Simulation summary

HSE06 gives a Si dopant on a Ge site (6-fold site) in Cs2Ge3Te5 (space group C2/m) (1 in 9) (remark: doubtful) a computed width of the largest electronic gap close to E_F of 0.374 eV and a computed E_LUMO − E_HOMO of 0.374 eV. HSE06 gives orthorhombic PdSn an electronic density of states near the Fermi level (within about 0.2 eV) of 0.198 states/eV per atom. r²SCAN predicts that Nb5Co(100) (space group Cmmm) (9.1 Å film) has a vacuum work function of 4.42 eV. r²SCAN predicts that a (10-10)-cut slab of Mg2Eu (about 11 Å thick, with Ca for the outermost Eu) has an electronic density of states near the Fermi level (within about 0.2 eV) of 0.835 states/eV per atom, a DOS spin polarization near E_F of 21.46 % and a largest atomic spin magnetic moment of 7.141 μ_B. PBEsol gives a neutral As vacancy (site 1 of 2) in Ga3PAsSb (space group P3m1) (36-atom cell, from the pure elements) a defect formation energy of 2.96 eV. mBEEF gives the neutral Mo vacancy in NbMoN (space group P4/nmm) (24-atom cell) an electronic density of states near the Fermi level (within about 0.4 eV) of 0.425 states/eV per atom. TM predicts that SnZnTe2 (space group P63mc) (remark: doubtful: it includes the strain energy of another functional's geometry) has a ΔH_f of -0.20 eV per atom. PBEsol gives Hf6CoSe2 (space group P31m) an electronic density of states near the Fermi level (within about 0.4 eV) of 0.601 states/eV per atom. PET-MAD-S 1.6 (machine-learned potential) predicts that VMo3Ga2C2 (space group P3m1) has a cell volume per atom of 12.9 A^3/atom. PBEsol gives KCaBiI6(11-20) (space group P312) (15.8 Å film) a conduction band minimum below the vacuum level of 4.09 eV. HSE06 predicts that Zr5Pb3Te (space group P6_3/mcm) has an electronic density of states near the Fermi level (within about 0.4 eV) of 0.355 states/eV per atom. PBEsol predicts that Ca2Cu2Ga (space group C2/c) (remark: without LO-TO splitting) has a highest optical phonon frequency at Γ of 211 cm^-1. LDA predicts that CrNi5(10-10) (space group P-62m) (14.7 Å film) has an electronic density of states near the Fermi level (within about 0.2 eV) of 1.514 states/eV per atom, a DOS spin polarization near E_F of 5.76 % and a largest atomic spin magnetic moment of 0.777 μ_B. r2SCAN+D3(BJ)-ATM gives La4AgIn(110) (space group P4/mmm) (5.5 Å film) an electronic density of states near the Fermi level (within about 0.2 eV) of 1.025 states/eV per atom. PBEsol+D3(BJ)-ATM predicts that a (001)-cut slab of TaPt2 (about 8 Å thick ({11-20} on the underlying hexagonal axes), with V for the outermost Ta) has an electronic density of states near the Fermi level (within about 0.2 eV) of 0.689 states/eV per atom. r²SCAN gives the neutral Cd vacancy (next to 2 S and 2 Se) in ordered CdS0.25Se0.75 (space group Pmm2) (32-atom cell, from the pure elements) a defect formation energy of 4.12 eV. WC gives LaRh2Si2N (space group I4/mmm) (remark: doubtful: it includes the strain energy of another functional's geometry) a ΔH_f of -1.23 eV per atom. HSE06@PBE predicts that a 2D sheet of stibnite antimony trisulfide (space group Pnma) (2 layers) has a VBM depth below vacuum of 5.84 eV. r²SCAN gives the (100) surface of Ca2Rh2Zn (space group C2/c) (14.1 Å film) a vacuum work function of 3.02 eV. SevenNet-0 (machine-learned potential) gives Fe3Pd2Pt2Ni2 (space group Cm) (remark: doubtful: it relaxed to a cell whose proportions differ from the given one's by over 8%) a cell volume per atom of 13.2 A^3/atom. PET-OMat-S+D3(BJ) (machine-learned potential) gives Mg2Cd2Zn4Te5Se3 (space group Pm) a polycrystalline transverse sound velocity of 1.805 km s⁻¹ and a Debye temperature Θ_D from the average sound velocity of 197.2 K. r²SCAN predicts that a N dopant on a P site (next to 2 Al and 2 B) in AlB2P2As (space group C2) (1 in 12) has an energy of substitution of 0.37 eV. AM05 predicts that a Ta dopant on an Y site (next to 3 N) in Y8CN3 (space group R-3m) (1 in 32) has an electronic density of states near the Fermi level (within about 0.4 eV) of 0.792 states/eV per atom. revTPSS predicts that TlHfS2Cl(100) (space group P2_1/m) (16.0 Å film) has a conduction band minimum below the vacuum level of 4.03 eV. r²SCAN predicts that BaCaZn(010) (space group C2/m) (8.8 Å film) has an electronic density of states near the Fermi level (within about 0.2 eV) of 1.029 states/eV per atom. HSE06 predicts that AlGa3P2As2 (space group I4/mmm) has an electronic density of states near the Fermi level (within about 0.4 eV) of 0.372 states/eV per atom. PBEsol predicts that a Cd dopant on an Ag site in Ba2AgZn3 (space group Fmmm) (1 in 4) has an electronic density of states near the Fermi level (within about 0.4 eV) of 0.700 states/eV per atom. PBEsol gives Hf5NbAl2C4 (space group P3m1) a unit cell dimension a of 3.237 angstrom and a c-axis length of 19.36 angstrom. HSE06 gives Cu5In(100) (space group Cmmm) (5.7 Å film) an electronic density of states near the Fermi level (within about 0.2 eV) of 0.253 states/eV per atom. HSE06 gives a Nb dopant on an Y site in yttrium hexaboride (YB6) (space group Pm-3m) (1 in 8) an electronic density of states near the Fermi level (within about 0.4 eV) of 0.115 states/eV per atom. r²SCAN gives the (010) surface of SiGe (space group Cm) (7.9 Å film, hydrogen-capped) a VBM depth below vacuum of 4.71 eV. HSE06 gives Ca3Sn2O7 (space group Cmc2_1) a unit cell dimension a of 19.68 angstrom, a b of 5.568 angstrom and a c-axis length of 5.722 angstrom.